Computed values

Hf₂FeCu [Fm3̄m], (110) surface plane, 4.5 Å film by r2SCAN meta-GGA → WF 4.0 eV
W₂MoCo₃ [Pmm2], (110) surface plane, 8.5 Å film by SOGGA → WF 4.9 eV
Cu₂MoCl₆ [R3], 2D sheet, 1 layer by rVV10 → WF 5.9 eV
TaSn₂S₆ [C2/m], 2D sheet, 1 layer by r2SCAN+D3(BJ) → WF 5.5 eV